[r²SCAN+rVV10] ZrSiI (No. 129): width of the spectral range with hyperbolic behavior = 0.10 eV, metric chroma (C*) = 5, L* value = 67, CIE a* = 3, b* value = 3, plasma energy (minimum over polarisation directions) = 1.11 eV
[r²SCAN] BaMo2N4 (No. 182): width of the spectral range with hyperbolic behavior = 0.02 eV, metric chroma (C*) = 25, L* value = 55, CIE a* = 23, b* value = 8, plasma energy (minimum over polarisation directions) = 1.87 eV